Simulation summary

* clean (111) surface of copper, reaction [C2H3O2]* + HfCp2Cl2 → Cl* + [C2H3O2]Hf(C5H5)2Cl* (HfCp2Cl2 = dichlorobis(cyclopentadienyl)hafnium) at a full inhibitor layer of acetic acid (bound by AcOH → C2H3O2* + ½ H2; 6.7 per nm²), less one molecule per cell,, 10 Pa gas pressure, 1.48 nm² cell: transition-state theory on rev-vdW-DF2//r2SCAN+rVV10 (remark: not checked against measurements; with estimated vibrations) activation energy for reaction out of the adsorbed state from the Arrhenius equation at 250 °C 1.17 eV, log10(k/s⁻¹) from the adsorbed state at 250 °C 1.3, log10 of the backward rate constant (s⁻¹) at 250 °C -3.5, log10 of the fraction of impinging molecules that react at 250 °C -13.0